DFT results

[r2SCAN] Ag2In2Te3S in C2: hole Fröhlich mass = 0.34 m0, Fröhlich-model mass m* of conduction electrons = 0.081 m0
[r2SCAN] HfSiO4 in I41/amd: hole Fröhlich mass = 2.8 m0, Fröhlich-model mass m* of conduction electrons = 3.6 m0
[r2SCAN] In4AsP3 in P-43m: hole Fröhlich mass = 0.44 m0, Fröhlich-model mass m* of conduction electrons = 0.062 m0
[r2SCAN] chalcopyrite magnesium silicon phosphide in I-42d: hole Fröhlich mass = 0.45 m0, Fröhlich-model mass m* of conduction electrons = 0.36 m0